| compound | space group | case | method | remark | result |
|---|---|---|---|---|---|
| half-Heusler LiZnAs | F-43m, #216 | p-type conduction | HSE06+SOC | - | max. power factor/τ (Seebeck magnitude ≥ 100 μV/K, T = 300 K) 6.6 ×10¹⁰ W/(m K² s); max. power factor/τ (Seebeck magnitude ≥ 100 μV/K, T = 600 K) 27 ×10¹⁰ W/(m K² s); max. power factor/τ (Seebeck magnitude ≥ 100 μV/K, T = 900 K) 58 ×10¹⁰ W/(m K² s) |
| Ba5B4O10F2 | C2/c | electrons | HSE06+SOC | - | maximum S²σ/τ at 300 K 4.3 ×10¹⁰ W/(m K² s); maximum S²σ/τ at 600 K 9.8 ×10¹⁰ W/(m K² s); maximum S²σ/τ at 900 K 13 ×10¹⁰ W/(m K² s) |
| orthorhombic Bi3 In1 O7 | C2221, #20 | n-type conduction | HSE06+SOC | - | thermopower S with 1e+18 carriers/cm³ at 600 K -118 μV/K; thermopower S with 1e+19 carriers/cm³ at 600 K -212 μV/K; thermopower S with 1e+20 carriers/cm³ at 600 K -322 μV/K; thermopower S with 1e+21 carriers/cm³ at 600 K -142 μV/K |
| monoclinic Ca2 Fe1 N2 | C2/m, #12 | - | r2SCAN | - | averaged Ca self-IFC 121 N/m; averaged Fe self-IFC 253 N/m; averaged N self-IFC 173 N/m |
| orthorhombic S4 Sn1 Sr2 | Ama2, #40 | - | r2SCAN and r2SCAN+rVV10 | - | ε∞ 4.82; lattice contribution to the permittivity ε_latt 5.88; optical index n 2.19; birefringence 0.077; sub-gap reflectivity R 0.140; αel 25.0 Å³ per formula unit |
| tetragonal Ag2 Mg1 S4 Si1 | I-42m, #121 | - | r2SCAN | signs depend on the cell's orientation | electronic contribution to the Pockels coefficient r41 0.36 pm/V; electronic contribution to the Pockels coefficient r63 0.41 pm/V |
| zircon-type LuPO4 | I41/amd | - | r2SCAN | - | 1D u_rms(Lu) at 298 K 0.059 Å; 1D u_rms(P) at 298 K 0.057 Å; 1D u_rms(O) at 298 K 0.079 Å |
| Cu3SbS4 | Pmn21 | - | r2SCAN | - | Cu a-axis RMS displacement at 298 K 0.127 Å; root mean square displacement (RMSD) of Cu along the crystallographic b axis at 298 K 0.125 Å; square root of the c-axis mean-square displacement (MSD) of Cu at 298 K 0.120 Å; Sb a-axis RMS displacement at 298 K 0.094 Å; root mean square displacement (RMSD) of Sb along the crystallographic b axis at 298 K 0.093 Å; square root of the c-axis mean-square displacement (MSD) of Sb at 298 K 0.086 Å |
| monoclinic B2 Se7 Tl2 | C2/c, #15 | T/K = 300 | r2SCAN+rVV10 | - | median vg of heat-carrying phonons along the κ_max direction 1.2 km s⁻¹; median lifetime of the phonons responsible for heat conduction along the easiest heat-flow direction 9.7 ps |
| tetragonal In1 Pt2 Sb1 Ti2 | I-42d, #122 | n-type conduction | r2SCAN+SOC | The undoped crystal's own electrons and holes change the coefficient by 10 μV/K or more up to 10¹⁸ per cm³ at 600 K and up to 10¹⁹ at 900 K, and the second set's often at heavier doping and lower temperature too. Those values, of which some even have their sign reversed, hang on the gap, and on giving electrons and holes the same relaxation time | thermopower S with 1e+18 carriers/cm³ at 600 K -715 μV/K; thermopower S with 1e+19 carriers/cm³ at 600 K -546 μV/K; thermopower S with 1e+20 carriers/cm³ at 600 K -351 μV/K; thermopower S with 1e+21 carriers/cm³ at 600 K -171 μV/K |
| orthorhombic Ag2 As1 F5 O1 | Imm2, #44 | - | HSE06 | - | ε∞ 2.23; optical index n 1.49; birefringence 0.036; sub-gap reflectivity R 0.039; αel 10.7 Å³ per formula unit |
| hexagonal Ga1 Hf1 Pd1 | P-62c, #190 | - | r2SCAN | - | superconducting energy gap 0.17 meV; superconducting gap spread 34 %; London magnetic penetration depth 130 nm; coherence length ξ 200 nm; γ (with electron-phonon mass enhancement) 3.8 mJ/(K² mol of formula units); sum of the spin-up and spin-down DOS at the Fermi energy 0.35 per eV per atom |
| orthorhombic O6 W1 Y2 | P212121, #19 | T/K = 300 | r2SCAN | - | phonon frequency below which 50% of the heat is carried 49 1/cm; phonon frequency below which 90% of the heat is carried 109 1/cm |
| alpha-Hg2MoO4 | C2/c, #15 | - | r2SCAN+rVV10 | - | convex hull distance ΔE_hull 0.0 meV atom⁻¹; cohesive energy Ec 4.10 eV/atom; mass density 8.35 g/cc; DFT+SOC formation energy -1.396 eV/atom |
| tetragonal Au2 F8 Sr1 | I422, #97 | p-type conduction | r2SCAN+SOC | The holes are so heavy that they may hop rather than move in bands, which the calculation assumes | thermopower S with 1e+18 carriers/cm³ at 600 K 852 μV/K; thermopower S with 1e+19 carriers/cm³ at 600 K 654 μV/K; thermopower S with 1e+20 carriers/cm³ at 600 K 455 μV/K; thermopower S with 1e+21 carriers/cm³ at 600 K 256 μV/K |
| rhombohedral Ca1 Mn1 O6 Sr3 | R-3c, #167 | - | r2SCAN+U | without LO-TO splitting | highest-frequency Γ mode without LO–TO splitting 582 1/cm |
| monoclinic Bi1 Nb3 O9 | P21/m, #11 | - | r2SCAN | has imaginary modes | ε∞ 6.30; optical index n 2.51; birefringence 0.168; sub-gap reflectivity R 0.185; αel 25.5 Å³ per formula unit; ωLO,max 921 1/cm |
| orthorhombic As1 Li1 O5 Ti1 | Pnma, #62 | - | r2SCAN | - | highest lattice vibrational frequency 997 1/cm; highest zone-centre LO frequency 997 1/cm; average phonon frequency 410 1/cm; Debye temperature from the mean phonon frequency 786 K; largest gap in the phonon spectrum 166 1/cm; ZPVE 76.2 meV atom⁻¹ |
| monoclinic F1 O1 Sc1 | P21/c, #14 | - | r2SCAN | - | computed electronic band gap 5.2 eV |
| 2H delafossite AgAlO2 | - | n-type conduction | r2SCAN+SOC | - | maximum S²σ/τ at 300 K 4.2 ×10¹⁰ W/(m K² s); maximum S²σ/τ at 600 K 12 ×10¹⁰ W/(m K² s); maximum S²σ/τ at 900 K 20 ×10¹⁰ W/(m K² s) |
| orthorhombic Al1 Ga1 O3 | Pna21, #33 | - | r2SCAN | - | averaged Ga self-IFC 303 N/m; averaged Al self-IFC 377 N/m; averaged O self-IFC 278 N/m |
| monoclinic La1 O12 Sc4 Y3 | Pm, #6 | - | r2SCAN | signs depend on the cell's orientation | electro-optic coefficient r42 -0.49 pm/V; electro-optic coefficient r23 0.48 pm/V; electro-optic coefficient r62 0.41 pm/V; electro-optic coefficient r21 -0.36 pm/V; electro-optic coefficient r33 -0.35 pm/V; electro-optic coefficient r13 0.28 pm/V |
| La3BiO7 | Cmcm | holes | HSE06+SOC | - | thermopower S with 1e+18 carriers/cm³ at 300 K 612 μV/K; thermopower S with 1e+19 carriers/cm³ at 300 K 414 μV/K; thermopower S with 1e+20 carriers/cm³ at 300 K 225 μV/K; thermopower S with 1e+21 carriers/cm³ at 300 K 84 μV/K |
| Ag4P2S7 | C2/c | - | r2SCAN | - | S a-axis RMS displacement at 298 K 0.126 Å; root mean square displacement (RMSD) of S along the crystallographic b axis at 298 K 0.126 Å; square root of the c-axis mean-square displacement (MSD) of S at 298 K 0.128 Å |